DFT results

| Crystal | System | Method | Remark | Result |
|---|---|---|---|---|
| gas-phase reaction SiCl(CH3)3 + HBr → SiBrCl(CH3)2 + CH4 | - | ωB97X-D3(BJ) | - | ΔS‡(298 K, 1 bar) relative to separated reactants on the singlet surface -145.3 J/(mol K); ZPE correction to the singlet barrier height measured from the isolated reactants 8.1 kJ mol⁻¹ |
| the gas-phase abstraction Ru(cymene)(chd) + OH → Ru(cyclo[C(CH(CH2)(CH3))CHCHC(CH3)CHCH])(chd) + H2O | chd: 1,3-cyclohexadiene, cymene: p-cymene | ωB97X-D3(BJ) | - | entropy of the doublet transition state relative to the separated reactants at 298 K and 1 bar -139.8 J/(mol K); ZPVE term in the enthalpy barrier for the doublet channel with respect to infinitely separated reactants -5.8 kJ mol⁻¹ |
| gas-phase reaction Mo(N(CH3)2)4 + C6H5OH → Mo(OC6H5)(N(CH3)2)3 + HN(CH3)2 | second reactant: a molecular model of a phenolic hydroxyl; surface modeled: an oxidised carbon mask, or a resist | ωB97X-D3(BJ) | - | ΔS‡(298 K, 1 bar) relative to separated reactants on the singlet surface -189.6 J/(mol K); ZPE correction to the singlet barrier height measured from the isolated reactants -2.1 kJ mol⁻¹ |
| gas-phase reaction TaF3I2 + HI → TaF2I3 + HF | - | ωB97X-D3(BJ) | - | ΔS‡(298 K, 1 bar) relative to separated reactants on the singlet surface -155.8 J/(mol K); ZPE correction to the singlet barrier height measured from the isolated reactants -0.4 kJ mol⁻¹ |
| gas-phase protolysis Cu(dmap)2 + N2H4 → Cu(NH2NH)(dmap) + Hdmap | Hdmap: 1-dimethylamino-2-propanol, dmap: 1-dimethylamino-2-propoxide | ωB97X-D3(BJ) | - | entropy of the doublet transition state relative to the separated reactants at 298 K and 1 bar -180.0 J/(mol K); ZPVE term in the enthalpy barrier for the doublet channel with respect to infinitely separated reactants -4.5 kJ mol⁻¹ |
| gas-phase protolysis Pt(MeCp)(CH3)3 + (CH3)3CNH2 → Pt((CH3)3CNH)(MeCp)(CH3)2 + CH4 | - | ωB97X-D3(BJ) | - | ΔS‡(298 K, 1 bar) relative to separated reactants on the singlet surface -195.5 J/(mol K); ZPE correction to the singlet barrier height measured from the isolated reactants -9.8 kJ mol⁻¹ |
| the gas-phase protolysis WO2Cl2 + HBr → WO2BrCl + HCl | - | ωB97X-D3(BJ) | - | ΔS‡(298 K, 1 bar) relative to separated reactants on the singlet surface -148.0 J/(mol K); ZPE correction to the singlet barrier height measured from the isolated reactants -2.3 kJ mol⁻¹ |
| gas-phase reaction MoCl5 + CH3CH2OH → Mo(CH3CH2O)Cl4 + HCl | - | ωB97X-D3(BJ) | - | entropy of the doublet transition state relative to the separated reactants at 298 K and 1 bar -182.4 J/(mol K); ZPVE term in the enthalpy barrier for the doublet channel with respect to infinitely separated reactants -8.7 kJ mol⁻¹ |
| gas-phase ligand exchange TiCpCl3 + AlCl3 → TiCl4 + AlCpCl2 | - | ωB97X-D3(BJ) | - | ΔS‡(298 K, 1 bar) relative to separated reactants on the singlet surface -194.6 J/(mol K); ZPE correction to the singlet barrier height measured from the isolated reactants -1.8 kJ mol⁻¹ |
| gas-phase reaction Hf(MeCp)2(CH3)2 + cyclo[NHSiH2NHSiH2] → Hf(NHSiH2NHSiH2CH3)(MeCp)2(CH3) | second reactant: a molecular model of a silazane ring of two Si; surface modeled: silicon nitride | ωB97X-D3(BJ) | a structure keeps a stray imaginary mode | ΔS‡(298 K, 1 bar) relative to separated reactants on the singlet surface -223.8 J/(mol K); ZPE correction to the singlet barrier height measured from the isolated reactants 17.3 kJ mol⁻¹ |
| the gas-phase protolysis Ti(NH2)I3 + NH3 → Ti(NH2)2I2 + HI | - | ωB97X-D3(BJ) | - | ΔS‡(298 K, 1 bar) relative to separated reactants on the singlet surface -157.1 J/(mol K); ZPE correction to the singlet barrier height measured from the isolated reactants -9.2 kJ mol⁻¹ |
| ligand-exchange reaction SiH(N(CH3)2)3 + Zn(C2H5)2 → Si(CH2CH3)(N(CH3)2)3 + ZnH(C2H5) in the gas phase | - | ωB97X-D3(BJ) | - | ΔS‡(298 K, 1 bar) relative to separated reactants on the singlet surface -226.4 J/(mol K); ZPE correction to the singlet barrier height measured from the isolated reactants 9.2 kJ mol⁻¹ |